DFT (r2SCAN) run on CdGa4As4S (space group R3m, rhombohedral), (11-23) surface plane (remark: may be polar) finished: surface energy = 0.81 J/m2
DFT (r2SCAN) run on W31Cd (space group Fm-3m), (110) surface finished: surface energy = 3.36 J/m2
DFT (r2SCAN) run on Na2MoO4 (space group Fd-3m, cubic), (110) surface plane finished: surface energy = 0.64 J/m2
DFT (r2SCAN) run on Ti3Zn2Ga (space group Cmmm, orthorhombic), (131) surface plane finished: surface energy = 1.89 J/m2
r2SCAN+rVV10 run on AgMgGaTe3 (space group Cm, monoclinic), (100) surface plane (remark: may be polar) finished: surface energy = 0.47 J/m2
DFT (r2SCAN) run on ordered Hg0.5Cd1.5Pb (space group R-3m, rhombohedral), (0001) surface plane finished: surface energy = 0.26 J/m2
r2SCAN+rVV10 run on Zn2TeS (space group Cm), (30-1) surface finished: surface energy = 0.54 J/m2
r2SCAN+rVV10 run on Zn3BeTe4 (space group I-42m), (102) surface finished: surface energy = 0.47 J/m2
DFT-PBEsol run on CaAcIn (space group P6_3/mmc, hexagonal), (10-10) surface plane finished: surface energy = 0.87 J/m2
r2SCAN+rVV10 run on CuPtSbS2 (space group Cmc21), (010) surface finished: surface energy = 0.65 J/m2
DFT (r2SCAN) run on Fe3Pt7 (space group C2/m), (311) surface finished: surface energy = 1.90 J/m2
DFT (r2SCAN) run on Ta2VC2 (space group R-3m, rhombohedral), (01-18) surface plane finished: surface energy = 2.53 J/m2
DFT (r2SCAN) run on ordered Ba0.0625Sr0.25Ca0.6875O (space group I4/mmm, tetragonal), (103) surface plane finished: surface energy = 0.90 J/m2
r2SCAN+rVV10 run on Sb2SiS4 (space group R-3m, rhombohedral), (0001) surface plane finished: surface energy = 0.15 J/m2
DFT (r2SCAN) run on Bi2Au4O5 (space group Pnna, orthorhombic), (110) surface plane finished: surface energy = 0.55 J/m2
DFT (r2SCAN) run on YGa3N4 (space group Cm), (31-3) surface finished: surface energy = 1.17 J/m2